- ordered Sc0.25Ga0.5Al0.25N (P3m1, trigonal), at 8 GPa: DFT-PBE static dielectric constant 10.8
- β-Si3N4, -0.8% biaxial strain in the (0001) plane: DFT-PBEsol static dielectric constant 8.2; vs expt.: unstrained Si3N4 (β, P63/m): static permittivity 7.9 (ceramic, 298 K)
- zinc-blende InP (F-43m): DFT-PBEsol (remark: doubtful) static dielectric constant 15.3; vs expt.: static permittivity 12.5 (cubic, 298 K)
- LiH (Fm-3m, cubic): DFT-PBEsol static dielectric constant 14.0; vs expt.: static permittivity 12.9 (298 K, 7Li isotope)
- BeZnO2 (P3m1), -1.5% biaxial strain in the (0001) plane: DFT-PBE static dielectric constant 9.6
- ordered Mg0.4Cd0.2Zn0.4Te (Imm2, orthorhombic): DFT-PBEsol static dielectric constant 10.2
- cubic perovskite KMgF3 (Pm-3m, cubic): PBEsol+D3(BJ) static dielectric constant 6.6; vs expt.: static permittivity 5.98
- wurtzite AlSb, +2.4% biaxial strain in the (11-20) plane: DFT-PBE (remark: doubtful) static dielectric constant 13.8; vs expt.: unstrained AlSb (F-43m): static permittivity 11 (300 K)
- cubic double perovskite Ba2YTaO6: DFT-PBEsol (remark: doubtful) static dielectric constant 62.0; vs expt.: static permittivity 37.3 (ceramic, microwave frequency)
- Mg4CdZnO6 (P2/m, monoclinic): DFT-PBEsol static dielectric constant 16.5
- CdMgSSe (P3m1): DFT-PBE static dielectric constant 8.6
- ordered In0.25Ga0.25Al0.5N (P-4m2, tetragonal): DFT-PBE static dielectric constant 10.5